Calculated properties

Q: What does r²SCAN with semicore states give for an O atom (bonded to 2 Ga and 1 Zn at 1.86 to 2.20 Å) in InGaZnO4 (amorphous, low density, 5.53 g/cm³) (sample 4, generated by quenching, no defect introduced) (remark: such values missed their lab check; a learned potential made the glass)?
A: The quadrupole coupling C_Q of ¹⁷O is 6.45 MHz.

Task: estimate the HSE06 on r²SCAN geometries result for an O atom (bonded to 3 In and 1 Zn at 1.92 to 2.31 Å) in In-Zn-O in the amorphous phase (In:Zn at. ratio 5:1) (sample 2, generated by quenching, no defect introduced) (remark: such values missed their lab check; a learned potential made the glass).
Answer: quadrupole coupling C_Q of ¹⁷O -2.58 MHz